Computed values

crystal, space group, functional, E_f [eV atom⁻¹]
AlInPt, F4̄3m, LDA, -0.61